Na2HCl in R-3m (-1% biaxial strain in the (10-10) plane) was studied in DFT (PBE), where its strain perpendicular to the (10-10) plane equals 0.820 %.

WMoB4 in R-3m (+0.75% biaxial strain in the (10-10) plane) was studied in DFT (PBEsol), where its strain perpendicular to the (10-10) plane equals -0.390 %.